First-principles data

Compound  System  Method  Remark  Electronic reaction energy [eV]  Reaction free energy with each gas at 1 bar (200 °C) [eV]  Reaction free energy with each gas at 1 bar (300 °C) [eV]  Reaction free energy with each gas at 1 bar (400 °C) [eV]
reaction Co(acac)2(g) + 6 O2(g) → Co(s) + 6 CO2(g) + 4 CO(g) + 7 H2(g)  acac: acetylacetonate  r2SCAN+rVV10//rev-vdW-DF2  this method missed its lab check, putting depositions too far uphill  -15.95  -23.70  -25.01  -26.33
reaction 7/3 Ti(C6H6)2(g) + 7 SiH2Cl2(g) → TiSi2(s) + 4/3 TiCl3(g) + 7/3 C6H6(g) + 5 SiCl2(g) + 7 C2H2(g) + 7 H2(g)  -  optB88-vdW//rev-vdW-DF2  this method missed its lab check, putting depositions too far uphill  21.13  10.29  8.27  6.23
reaction ScCp2Cl(g) + SiH3CH3(g) → ScSi(s) + 29/14 CpH(g) + 9/14 CH4(g) + HCl(g)  -  r2SCAN+rVV10//rev-vdW-DF2  this method missed its lab check, putting depositions too far uphill  2.94  1.92  1.70  1.49
reaction Hf(CH3)2Cp2(g) + 4 SiH3Cl(g) → HfSi(s) + 2 SiCl2(g) + 6 C2H4(g) + SiH4(g)  -  RPBE//rev-vdW-DF2  this method missed its lab check, putting depositions too far uphill  2.88  0.04  -0.60  -1.22
reaction Cu(acac)2(g) + 5/2 [AlH(CH3)2]2(g) → CuAl(s) + 2 Al(acac)(CH3)2(g) + 2 Al(CH3)3(g) + 5/2 H2(g)  acac: acetylacetonate  optB88-vdW//rev-vdW-DF2  this method missed its lab check, putting depositions too far uphill  -3.83  -5.84  -6.22  -6.61
reaction Ir(CH2CHCH2)(CO)3(g) + 19/2 O3(g) → Ir(s) + 6 CO2(g) + 2 H2(g) + 19/2 O2(g) + 1/2 H2O(g)  -  optB88-vdW//rev-vdW-DF2  this method missed its lab check, putting depositions too far uphill  -33.77  -38.48  -39.44  -40.37
gas-to-solid reaction forming one MoSi2(s) from Mo(C6H6)2(g) and 2/3 Si3H8(g), with 2 C6H6(g) and 8/3 H2(g) as by-products  -  rev-vdW-DF2  this method missed its lab check, putting depositions too far uphill  -3.39  -5.08  -5.41  -5.74
reaction Cu(P(CH3)3)Cp(g) + 25/4 O2(g) → Cu(s) + P(CH3)3(g) + 5 CO2(g) + 5/2 H2O(g)  -  optB88-vdW//rev-vdW-DF2  this method missed its lab check, putting depositions too far uphill  -26.81  -27.24  -27.37  -27.49
reaction 2 MoCl5(g) + 10/3 (CH3)3CNH2(g) → Mo2N(s) + 10/3 CH3C(CH2)CH3(g) + 7/6 N2(g) + 10 HCl(g)  -  rev-vdW-DF2  this method missed its lab check, putting depositions too far uphill  5.32  -2.09  -3.36  -4.63
reaction 31/5 Ti5Si3(s) + Si3H8(g) → 27/5 Ti5Si4(s) + 4 TiH2(s)  -  RPBE//rev-vdW-DF2  not checked against measurements  -4.92  -3.16  -2.82  -2.47
the reaction Co(iPr-dad)2(g) + SiH4(g) → CoSi(s) + iPr-dad(g) + CH3CH(CH3)NCCHNC(CH3)CH3(g) + 3 H2(g)  iPr-dad: 1,4-diisopropyl-1,4-diazabutadiene  optB88-vdW//rev-vdW-DF2  this method missed its lab check, putting depositions too far uphill  1.12  -1.37  -1.82  -2.27
the reaction 4 Ti(CH3)Cl3(g) → Ti(s) + 3 TiCl4(g) + 4 CH3(g)  -  rev-vdW-DF2  this method missed its lab check, putting depositions too far uphill  7.17  5.09  4.72  4.36